Within DFT-r2SCAN, the F_O defect in a-In-Ga-O (In/Ga = 1/5) (at an O site originally bonded to Ga at 1.84 Å, Ga at 1.90 Å, Ga at 1.98 Å) (remark: a learned potential made the glass; not checked against measurements; one site in one model) is found to have an O-vacancy filling reaction energy vs. ½F2 (q_empty = +2, q_filled = +1, EF at CBM, favorable below zero) of -3.67 eV.

a free-standing (001) film of 6 cation layers cut from antipolar orthorhombic (Pbca) HfO2 (indexed on a 10.0 × 5.2 × 5.0 Å cell, bare, doped with 2 Gd for Hf and 1 O vacancy per 52 Å² cell, dopants in the middle layers) was studied in r2SCAN+rVV10 (remark: not checked against measurements), where its mean Δ bond vector, doped vs undoped, cation layer 1 from the surface, symmetrized over both faces equals 0.18 Å, its mean Δ bond vector, doped vs undoped, cation layer 2 from the surface, symmetrized over both faces equals 0.21 Å and its mean Δ bond vector, doped vs undoped, cation layer 3 from the surface, symmetrized over both faces equals 0.30 Å.

Within optB88-vdW on rev-vdW-DF2 geometries, an ordered monolayer of the alkyne C8H6 (R-C≡CH → RCC* + ½ H2, R = phenyl) on Cu(100) (clean surface) (4.51 molecules per nm², 2 per cell) (remark: this kind of calculation missed its lab check; such changes were mostly too negative; noisy by about 0.05 eV) is found to have a work function shift relative to the uncoated surface of -1.57 eV.

aqueous acid hydrolysis (H3O⁺) of the Si-O bond joining Si(CH2CH2CF3)(CH3)2 and OSiH3 in a silylated-oxide or low-k-film cluster model (3 further explicit waters, etchant at 1 mol/L, associative path) was studied in ωB97M-V/SMD//B3LYP-D4 (remark: this method missed its lab check; probably too high, as the hydronium must stay beside the bond), where its activation free energy at 25 °C (largest rise from the reactants or any earlier minimum) equals 97.6 kJ mol⁻¹, its log10(k_Eyring/s⁻¹) per bond at 25 °C with 1 mol/L etchant equals -4.3 and its log_10 of the per-bond second-order Eyring rate constant (M⁻¹ s⁻¹) at 25 °C in the dilute limit equals -4.3.

Within DFT-r2SCAN, Nb on Si's site at the perfect 60° dislocation in Si (space group Fd-3m) (Burgers vector 1/2⟨110⟩, line along ⟨110⟩, glide plane (111), core structure: glide set, with a 5/7 ring and its core atoms paired along the line, one defect per 15.4 Å of line) (remark: this method missed its lab check) is found to have an Eb to the dislocation (Eb > 0 attractive), EF − E_VBM = 0.21 eV of 1.88 eV and an Eb to the dislocation (Eb > 0 attractive), EF − E_VBM = 0.34 eV of 1.75 eV.

ZnO, layered hexagonal, buckling suppressed by constraint, cation-site dopants Li (16.7%) and Ga (16.7%) (stress-free, one quasi-random Zn32Li8Ga8O48 cell) was studied in DFT (LDA) (remark: not checked against measurements), where its cell parameter a equals 3.365 Å and its c equals 4.324 Å.

An ordered monolayer of the carboxylic acid C13H10O2 (R-COOH → RCOO* + H*, R = biphenyl-4-yl, H* on a surface anion) on bare wurtzite ZnO(10-10) (2.39 molecules per nm², 2 per cell) was studied in rev-vdW-DF2 (remark: this kind of calculation missed its lab check), where its monolayer thickness (top atom of the uncoated surface to top atom of the molecules, excluding H) equals 6.7 Å.

Within PBEsol ΔSCF on HSE06 geometries, an O atom (bonded to 2 Si at 1.61 to 1.62 Å with an angle of 129°; 4.8 Å from the defect's centre; 6.1 Å into the amorphous SiO2 from the other interface) at interstitial H (charge -1; 5.2 Å into the amorphous SiO2 from the interface) in a stack of monoclinic HfO2(001) film on an amorphous SiO2 substrate (remark: atoms' shifts narrowly missed their lab check; one small model of the interface; includes this model's interface dipole) is found to have an O 1s CLS vs. the average BE in the defect-free m-HfO2 interior of 1.08 eV, an initial-state component of the O 1s CLS vs. the mean line in the interior of pristine m-HfO2 of -0.63 eV and a final-state (screening) contribution to the O 1s binding-energy shift with respect to the mean peak position inside the monoclinic HfO2 without the defect of 1.71 eV.

Within harmonic transition-state theory on optB88-vdW//rev-vdW-DF2, the reaction (CH3)2NNH2* → CH3N(CH2)NH2* + H* on Mo(110) precovered with 1.1 PhMe per nm² (1.75 nm² cell) (remark: the same calculation in rev-vdW-DF2 missed its lab check on clean surfaces' barriers; may be too fast, as any rise to the separated fragments isn't counted) is found to have a log10 of the rate constant of the forward reaction in s⁻¹ at 200 °C of 8.4, a log10 of the rate constant of the forward reaction in s⁻¹ at 300 °C of 9.1 and a log10 of the rate constant of the forward reaction in s⁻¹ at 400 °C of 9.7.

Within DFT-r2SCAN, zinc blende Al0.75Sc0.25N with As on 4.17% of the anion sites (stress-free, one quasi-random Al36Sc12N46As2 cell) (remark: not checked against measurements) is found to have a ΔE relative to wurtzite of 105.5 meV per formula unit.

The reaction Sb(CH3)3(g) → Sb(CH3)2* + CH3* (dissociative adsorption; Sb(CH3)2 goes to the Ge adatom and CH3 to the Ge rest atom) at an adatom and the nearest rest atom (bare Ge and bare Ge) on clean Ge(111)-(2×2) with adatoms (1.66 nm² cell) was studied in HSE06-D3(BJ)//r2SCAN+rVV10 (remark: r2SCAN+rVV10 missed its lab check on barriers; a higher saddle may lie on the way; a spin crossing wasn't calculated; its electronic state is in doubt), where its Ea from the adsorbed state equals 1.60 eV, its transition state energy with respect to the isolated reactants equals 0.41 eV, its reverse activation energy equals 2.28 eV and its Ea,overall (largest energy increase from any state to a later one) equals 1.60 eV.

Within DFT-PBEsol, the band of the rock of CH3 bonded to C (mixed with the rock of CH3 bonded to N; rock of CH2 bonded to C and N; the higher in wavenumber of 2 such; one mode per cell) at the reacting site after the step O-H* + (O)2Hf(NEtMe)2* → (O)3Hf(NEtMe)* + HNEtMe (earlier: Hf(NEtMe)4 binds at O-H and loses NEtMe as HNEtMe, then the grafted group loses NEtMe as HNEtMe to another O-H) on amorphous SiO2 with a surface OH density of 4.1 nm⁻² (1.5 nm² cell) (remark: not checked against measurements; one small patch, and a learned potential made the glass; the product may have lower forms) is found to have a per-cell infrared absorption intensity for light polarized normal to the surface of 13 km/mol.

Within DFT-r2SCAN, vacancy-mediated migration of tantalum in Os (space group P6_3/mmc) (on Os's site, paired with a vacancy of Os) is found to have a QTAIM (Bader) net atomic charge of Ta at the saddle point of 1.52 e, a m_Ta at the TS of 0 μ_B, a relaxation volume ΔV_rel at the transition state of 2.5 Å3 and a minimum Ta-Os distance at the transition state of 2.68 Å.

the reaction Co(EtCp)* → Co(cyclo[C(CHCH3)CHCHCHCH])* + H* on Co/Si-terminated CoSi2(110) was studied in rev-vdW-DF2 (remark: this method missed its lab check), where its Ea from the adsorbed reactant equals 0.65 eV.

Within ωB97M-V/C-PCM//B3LYP-D4, the breaking of the Si-O bond of Si(OH)3-OH with HF as the aqueous etchant (4 further explicit waters, etchant at 1 mol/L, associative path) (remark: this method missed its lab check) is found to have an activation free energy at 25 °C (largest rise from the reactants or any earlier minimum) of 68.0 kJ mol⁻¹ and a log10(k_Eyring/s⁻¹) per bond at 25 °C with 1 mol/L etchant of 0.9.

Al(C2H5)2(C5H7O2) on the Al-terminated Ni2Al3(10-11) surface (acac: acetylacetonate) was studied in optB88-vdW//rev-vdW-DF2 (remark: the same calculation in rev-vdW-DF2 missed its lab check on binding energies), where its G_ads (harmonic), 10 Pa, 200 °C equals -1.35 eV, its G_ads (harmonic), 10 Pa, 300 °C equals -1.02 eV and its G_ads (harmonic), 10 Pa, 400 °C equals -0.69 eV.

Within rev-vdW-DF2, the reaction Ni(acac)* → Ni* + acac* on Ni/Si-terminated NiSi(010) (axes b < a < c) (acac: acetylacetonate) (remark: this method puts whole depositions too far uphill) is found to have a reaction energy with each species adsorbed separately of -1.33 eV.

adsorbed layer of O atoms on Si/Ti-terminated Ti5Si3(0001) (1.44 nm² cell) was studied in rev-vdW-DF2 (remark: the program warned about an electronic state; a lone adsorbate has a lower form), where its work function Φ at 0.7 nm⁻² equals 4.51 eV.

The recoil ejection of Pt from the surface of uncovered Pt(100) substrate (kick along the outward normal to the Pt atom, which has 8 Pt-Pt bonds to the surface and is outermost, 1.23 nm² cell at 0 K, one trajectory after a recoil of 7.418 eV) was studied in r2SCAN molecular dynamics, where its potential energy change at 21.64 fs equals 0.67 eV, its potential energy change at 39.55 fs equals 1.50 eV, its potential energy change at 63.12 fs equals 2.67 eV, its potential energy change at 85.58 fs equals 3.78 eV, its potential energy change at 118.26 fs equals 5.09 eV and its potential energy change at 160.26 fs equals 5.98 eV.

Sr on La's site next to Y on La's site in hexagonal La2O3 (space group P-3m1) (charge 0, spin 1/2, about C1 symmetry, nucleus: La with 7 O at 2.36 to 2.73 Å, 2.66 Å from the atom with the most spin) was studied in DFT-HSE06 (remark: a lower, rearranged state exists), where its Voronoi spin population of the atom equals -0.007 electrons, its net p-electron spin within the atom's projector augmented-wave sphere equals -0.001 electrons, its d-orbital spin population in the atom's PAW sphere equals -0.003 electrons and its f-electron spin density integrated over the atomic PAW sphere equals -0.001 electrons.

Sr/Ta co-doped tetragonal Hf0.5Zr0.5O2 (P42/nmc) with 6.25% Sr and 12.5% Ta on the cation sites (stress-free, one quasi-random Hf13Zr13Ta4Sr2O64 cell) was studied in r2SCAN+rVV10 (remark: not checked against measurements; the tetragonal cell is distorted, and is tetragonal only on average), where its minimum pseudocubic lattice parameter equals 5.106 Å, its pseudocubic lattice parameter bpc, with apc ≤ bpc ≤ cpc equals 5.122 Å and its largest pseudocubic lattice parameter equals 5.152 Å.

Within rev-vdW-DF2, the reaction Ru(C6H6)(chd)* + O* → Ru(cyclo[CH2CHCHCHCHCH])(C6H6)* + OH* on Ru(10-15) precovered with 5.9 O per nm² (1.69 nm² cell, chd: 1,3-cyclohexadiene) (remark: this method missed its lab check on clean surfaces' barriers; the layer rearranges into a higher form than its reference, and a lower one may exist; an adsorbate's ring lies on the surface, and has nearly left its metal; the barrier may be far too high, as the path may not begin at the reactant's lowest pose; the search may have missed a lower arrangement of the layer) is found to have an E_act vs. separately adsorbed reactants of 1.73 eV.

Within PBEsol on r2SCAN+rVV10 geometries, an m-Hf0.5Zr0.5O2 (001) slab in vacuum (P21/c, 6 cation layers) (Hf and Zr in alternate planes, 2×1 cell, bare, doped with 2 Gd for Hf and 1 O vacancy per 53 Å² cell, dopants in the second cation layer at the face with the lower vacuum level before doping) (remark: not checked against measurements; includes a lasting rearrangement of the host) is found to have a solution energy relative to bixbyite Gd2O3 and monoclinic HfO2 of 0.504 eV per Gd and a vacuum-level offset relative to its undoped value (high-E_vac face minus low-E_vac face, labelled prior to doping) of 0.53 eV.

O diffusion along the Σ5 (001) twist grain boundary in fcc Ir was studied in DFT-r2SCAN (remark: this method missed its lab check), where its Em of interstitial O along [310] equals 1.67 eV and its Em of interstitial O along [-130] equals 1.67 eV.

Re on Ca's site in CaF2 (space group Fm-3m) was studied in DD-RSH-CAM (remark: spin-orbit coupling matters here, and is left out; less sure for a partly filled d or f shell; the host's gap may be too wide), where its triple donor level (3+/2+) above Ev equals 5.81 eV, its triple donor level (3+/2+) below Ec equals 7.53 eV, its double donor level (2+/+) above Ev equals 7.32 eV, its double donor level (2+/+) below Ec equals 6.02 eV, its donor level (+/0) above Ev equals 9.31 eV and its donor level (+/0) below Ec equals 4.03 eV.

Within PW6B95-D3(BJ)//ωB97X-D3(BJ), the gas-phase reaction TiBr4 + CH3SH → Ti(CH3S)Br3 + HBr (remark: the same calculation in ωB97M-V missed its lab check on transition metals' reaction enthalpies) is found to have an enthalpy of reaction at 298 K of 42.4 kJ mol⁻¹.

The band of the antisymmetric deformation of CH3 bonded to C (2 modes per cell) at the reacting site after the step O-H* + Ru(EtCp)2 → O-Ru(EtCp)* + EtCpH on hydroxylated α-Al2O3(0001), with 15.3 bridging OH per nm² (1.4 nm² cell) was studied in r2SCAN+rVV10 (remark: such values missed their lab check in r2SCAN+rVV10; the product may have lower forms), where its intensity-weighted average harmonic wavenumber equals 1499 cm-1 and its harmonic wavenumber after deuteration (H → D) equals 1079 cm-1.

An In atom (bonded to 5 O at 2.06 to 2.16 Å) (the higher in coupling of 2 such) in amorphous InGaO_x (In/Ga = 3/1) (defect-free, quenched sample 7) was studied in HSE06 on r2SCAN geometries (remark: such values missed their lab check, which had only other elements; a learned potential made the glass), where its indium-115 quadrupolar coupling C_Q equals 301 MHz.

Zr on Al's site next to a vacancy of Al in wurtzite AlN (space group P63mc) (charge +1, spin 3/2, about Cs symmetry, nucleus: Al with 4 N at 1.85 to 1.89 Å, 3.83 Å from the atom with the most spin, mean of 2 alike) was studied in DFT-HSE06 (remark: the ground state is unsure; the isotropic part lacks core polarization), where its principal ²⁷Al hyperfine coupling of smallest magnitude equals -7.67 MHz, its ²⁷Al principal hyperfine constant Aii (middle in magnitude) equals -9.08 MHz and its ²⁷Al principal hyperfine constant Aii (largest in magnitude) equals -9.29 MHz.

Within DFT-r2SCAN, cation–anion codoped Pca2₁ ZrO2 (Al on 3.12% of cation sites, Cl on 1.56% of anion sites) (stress-free, one quasi-random Zr31AlO63Cl cell) (remark: not checked against measurements) is found to have a VRH bulk modulus of 189 GPa and a GH of 98 GPa.

Within r2SCAN+rVV10, a vacuum-separated Hf0.5Zr0.5O2 (100) slab containing 6 cation planes and constructed from the non-centrosymmetric orthorhombic structure (space group Pca2_1) (polar axis c, Hf and Zr in alternate planes, 1×2 cell, bare, doped with 1 Mg for Hf and 1 O vacancy per 51 Å² cell, dopants in the outermost cation layer at the face with the lower vacuum level before doping) (remark: not checked against measurements; the k-mesh can miss a band edge) is found to have an IE at the face with the higher vacuum level in the undoped film of 7.59 eV, an IE at the face with the lower vacuum level in the undoped film of 7.31 eV, an electron affinity of the surface that had the higher vacuum level before doping of 3.49 eV, a χ at the face whose vacuum level was lower before doping of 3.22 eV and a computed band-gap energy (counting any surface states) of 4.09 eV.

Within DD-r2SCAN, V_O-V_O in ordered Hf0.5Zr0.5O2 (space group Pc) (on the O site with 2 Hf + 1 Zr neighbours at a mean 2.11 Å and the O site with 2 Hf + 2 Zr neighbours at a mean 2.19 Å, net spin 0 μB at charge -2 and 1 μB at charge -3) (remark: one charge is never the lowest (negative U); such values missed their lab check) is found to have an optical ionization energy (vertical) for electron detrapping from charge -3 of 1.50 eV.